crystal, case, theory, remark, transition level above valence band of 3C-SiC (+1/0) [eV]
Si dangling bond backed by C_2O in the interface region of SiO₂ on the 3C-SiC(001) substrate, 0.8 Å into the 3C-SiC from interface 2, HISS, one site in one model; the same calculation in HSE06 failed its lab check, 2.10